{"formula": "WZ AlAs", "case": "+3% biaxial strain in (0001), no Poisson relaxation", "xc": "r²SCAN", "elastic strain energy [meV atom⁻¹]": 22.88, "average in-plane stress (tensile positive) [GPa]": 5.056}
{"formula": "BaAgAs", "sg": "P6₃/mmc", "case": "+1.5% (10-10) biaxial strain", "xc": "r²SCAN", "elastic strain energy [meV atom⁻¹]": 3.568, "average in-plane stress (tensile positive) [GPa]": 1.424}
{"formula": "SnSi2O6", "sg": "C222", "case": "+3% biaxial strain in the (100) plane, other dimensions held", "xc": "rigid-ion Morse (force field)", "elastic strain energy [meV atom⁻¹]": 21.69, "average in-plane stress (tensile positive) [GPa]": 6.614}
{"formula": "Y₄Bi₃Sb", "sg": "Pm-3m", "case": "+1.5% shear deformation between [110] and [001]", "xc": "PBE", "elastic strain energy [meV atom⁻¹]": -0.065, "τ_shear [GPa]": 0.112}
{"formula": "MoWO₆", "sg": "P4mm", "case": "-1.2% (110) biaxial strain", "xc": "CHGNet 0.3.0 (machine-learned potential)", "remark": "doubtful: the cells may differ in a second way, such as a distortion that only some of them made, so their differences needn't come from the stated change", "elastic strain energy [meV atom⁻¹]": 5.116}
{"formula": "rutile SnO2", "sg": "P42/mnm", "case": "-2% biaxial strain in the (001) plane", "xc": "PBE", "remark": "doubtful", "elastic strain energy [meV atom⁻¹]": 8.994}
{"formula": "Fe₅Co₄Pd", "sg": "P4/mmm", "case": "-2% (001) biaxial strain", "xc": "EAM (force field)", "elastic strain energy [meV atom⁻¹]": 2.398, "average in-plane stress (tensile positive) [GPa]": -1.335}
{"formula": "Ga2PAs", "sg": "Cm", "case": "-1.6% uniaxial strain along [001]", "xc": "MACE-MPA-0 (machine-learned potential)", "elastic strain energy [meV atom⁻¹]": 1.642, "uniaxial stress (tension positive) [GPa]": -1.455}
{"formula": "wurtzite SiGe", "sg": "P63mc", "case": "-3.6% uniaxial strain along [0001]", "xc": "Tersoff (force field)", "elastic strain energy [meV atom⁻¹]": 14.60, "uniaxial stress (tension positive) [GPa]": -6.100}
{"formula": "TiMoN₂", "sg": "P3m1", "case": "+2.4% biaxial strain in (0001), no Poisson relaxation", "xc": "PET-OMat-S (machine-learned potential)", "elastic strain energy [meV atom⁻¹]": 20.48, "average in-plane stress (tensile positive) [GPa]": 12.88}
{"formula": "VWSi₄", "sg": "Cmmm", "case": "+0.5% axial strain in the [100] direction", "xc": "PET-OMAD-S (machine-learned potential)", "elastic strain energy [meV atom⁻¹]": 0.392, "uniaxial stress (tension positive) [GPa]": 1.933}
{"formula": "rutile TiO₂", "case": "+3% (110) biaxial strain", "xc": "GFN1-xTB (tight binding)", "elastic strain energy [meV atom⁻¹]": 17.34, "average in-plane stress (tensile positive) [GPa]": 9.388}
{"formula": "Sn₃SiGe₄", "sg": "P3m1", "case": "-3.6% (11-20) biaxial strain", "xc": "PET-OMAD-S+D3(BJ) (machine-learned potential)", "elastic strain energy [meV atom⁻¹]": 21.18, "average in-plane stress (tensile positive) [GPa]": -3.484}
{"formula": "MoAg", "sg": "Cmmm", "case": "-2.4% (100) biaxial strain", "xc": "PBE", "remark": "doubtful", "elastic strain energy [meV atom⁻¹]": 2.746}
{"formula": "Zr2PtNiSn2", "sg": "R3m", "case": "-1.5% uniaxial strain along [1-100]", "xc": "PET-MAD-S 1.6 (machine-learned potential)", "elastic strain energy [meV atom⁻¹]": 2.103, "uniaxial stress (tension positive) [GPa]": -2.265}
{"formula": "perovskite LaLuO₃", "case": "-3% axial strain in the [010] direction", "xc": "SevenNet-l3i5 (machine-learned potential)", "elastic strain energy [meV atom⁻¹]": 6.841, "uniaxial stress (tension positive) [GPa]": -5.072}